Computed values

crystal	symmetry	functional	result
CaCuBi2	P4/nmm, #129	r2SCAN+rVV10	net moment 0.00 μB/atom
Na2AuAs	Cmcm, #63	r2SCAN+rVV10	energy of formation -0.56 eV/atom